DFT results

Y3RhIr2Al2Sn (space group Amm2) / r2SCAN / orbital-resolved DOS at EF for Y 4d (eV⁻¹ per Y atom) 0.62 / orbital-resolved DOS at EF for Rh 4d (eV⁻¹ per Rh atom) 0.32 / orbital-resolved DOS at EF for Ir 5d (eV⁻¹ per Ir atom) 0.41 / orbital-resolved DOS at EF for Al 3p (eV⁻¹ per Al atom) 0.48 / orbital-resolved DOS at EF for Sn 5s (eV⁻¹ per Sn atom) 0.033 / orbital-resolved DOS at EF for Sn 5p (eV⁻¹ per Sn atom) 0.58
C10H15NO2S (space group P21) / r2SCAN+rVV10 / magnitude of the S quadrupole coupling constant 5.60 MHz / highest NQR transition frequency for S 2.87 MHz
Zr4IrN2 (space group Cmcm) / r2SCAN / imaginary part of the interband dielectric function at 0.5 eV 75 / imaginary part of the interband dielectric function at 0.75 eV 52 / imaginary part of the interband dielectric function at 1 eV 33 / imaginary part of the interband dielectric function at 1.25 eV 27 / imaginary part of the interband dielectric function at 1.5 eV 22 / imaginary part of the interband dielectric function at 2 eV 15
Cr3Sc2Ge4 (space group P21/c, monoclinic) / r2SCAN / maximum spin moment within an atomic sphere 2.99 μB / average spin splitting in the highest 1 eV of occupied states 0.044 eV / average spin splitting in the lowest 1 eV of unoccupied states 0.050 eV / max. current spin polarization P_max 35 % / energy difference E_non-AM − EAM between the most stable non-altermagnetic and altermagnetic orders 1.9 meV per magnetic atom
Cr3RbTe5 (space group C2/m, monoclinic) / r2SCAN+rVV10 / absolute difference between majority- and minority-spin VBM energies 0.04 eV / E_CBM(opposite spin) − E_CBM 0.07 eV
PtAg2Br4 (space group Cmce, orthorhombic) / r2SCAN+rVV10 / theoretical minimum direct band gap 1.71 eV / theoretical band gap with SOC 1.50 eV
AlNiGd (space group P-62m, hexagonal) / r2SCAN / elastic stiffness C11 133 GPa / elastic stiffness C12 60.2 GPa / elastic stiffness C13 82.7 GPa / elastic stiffness C33 134 GPa / elastic stiffness C44 55.0 GPa
NiCoLa2C (space group P4/mmm, tetragonal) / r2SCAN / G-modulus 36.2 GPa / Young modulus 95.7 GPa / transverse contraction ratio 0.32 / density 6.76 g/cc / incompressibility K 88.5 GPa / universal anisotropy index (5G_V/GR + KV/KR − 6) 4.1
Am5CmN6 (space group C2/m) / r2SCAN / Cm 5f orbital occupancy per atom 7.0 / centre of gravity of the filled curium 5f states with respect to the Fermi energy -2.70 eV / 2p orbital population per N atom (occupied states) 3.8 / N 2p-band center vs. EF (occupied states) -2.71 eV
LaTl2CsBr6 (space group R3, rhombohedral) / r2SCAN+rVV10 / minimum lanthanum–bromine bond distance d_min 2.93 angstrom / minimum thallium–bromine bond distance d_min 3.23 angstrom / minimum cesium–bromine bond distance d_min 3.49 angstrom
AuCu2Rh (space group P4/mmm, tetragonal) / r2SCAN / imaginary part of the interband dielectric function at 3 eV 11 / imaginary part of the interband dielectric function at 5 eV 5.5
cubic zirconium monophosphide / r2SCAN / minimum zirconium–phosphorus bond distance d_min 2.65 angstrom
SnSb4O12 (space group I4/mmm, tetragonal) / r2SCAN / tin electric field gradient (Vzz) -1.03 ×10²¹ V/m² / asymmetry parameter of the electric field gradient at Sn 0.00 / antimony electric field gradient (Vzz) -12.8 ×10²¹ V/m² / asymmetry parameter of the electric field gradient at Sb 0.57 / magnitude of the Sb quadrupole coupling constant 167 MHz / highest NQR transition frequency for Sb 47.6 MHz
Tl2AgCrI6 (space group R3) / r2SCAN+U+rVV10 / E_above_hull 57 meV atom⁻¹ / density 6.16 g/cc / heat of formation with spin-orbit effects included -0.482 eV atom⁻¹
Ca3AuGa2 (space group Cmmm) / r2SCAN / D(EF) 0.49 per eV per atom
InAgLa2 (space group Fm-3m, cubic) / r2SCAN / mean atoms-in-molecules (AIM) basin volume for La 25.9 Å³ / mean atoms-in-molecules (AIM) basin volume for Ag 30.6 Å³ / mean atoms-in-molecules (AIM) basin volume for In 36.9 Å³
In2Rh3Sc (space group P-3m1, trigonal) / r2SCAN / bulk modulus B0 167 GPa
Hg2CuTi-type GaCrFe2 / r2SCAN / imaginary part of the interband dielectric function at 3 eV 15 / imaginary part of the interband dielectric function at 5 eV 6.0
PuCs2O5 (space group P4/mmm, tetragonal) / r2SCAN with spin–orbit coupling / valence-band spin splitting 0.00 meV / valence-band spin-splitting coefficient α 0.00 eV Å / conduction-electron spin splitting 0.00 meV / spin-splitting parameter α of the conduction band 0.00 eV Å
Sn2Au5Sb2 (space group C2/m, monoclinic), recoil-free γ-ray resonance absorption by antimony-121 / r2SCAN+rVV10 / isomeric shift of Sb referred to InSb -2.09 mm/s / Sb quadrupole interaction eQV_zz -4.84 mm/s / antimony electric field gradient (Vzz) 11.0 ×10²¹ V/m² / asymmetry parameter of the electric field gradient at Sb 0.40
Y2Ni3PdGa4 (space group P-4m2) / r2SCAN / intraband plasma frequency 4.31 eV / √⟨v_F²⟩ 4.65 ×10⁵ m/s / ρλ 13.0 ×10⁻¹⁶ Ω m² / lowest Drude plasma frequency 3.05 eV / maximum plasma energy ħω_p 4.82 eV / electrical resistivity times electron mean free path (ρ·λ) for transport along the best axis 10.5 ×10⁻¹⁶ Ω m²
Fe8Zr3Ge (space group R3m, rhombohedral) / r2SCAN / ρλ figure of merit along the worst transport axis 35.5 ×10⁻¹⁶ Ω m² / transport spin polarisation 6 %
indium(I) sulfide (space group P31m, trigonal) / r2SCAN+rVV10 / elastic stiffness C11 57.0 GPa / elastic stiffness C12 13.0 GPa / elastic stiffness C13 21.5 GPa / elastic stiffness C33 49.0 GPa / elastic stiffness C44 15.7 GPa / elastic stiffness C15 13.1 GPa
SnIn3Pt2Sr2 (space group Cm, monoclinic) / r2SCAN / reflectance at 450 nm 53 % / reflectance at 550 nm 49 % / reflectance at 633 nm 49 % / reflectance at 650 nm 50 %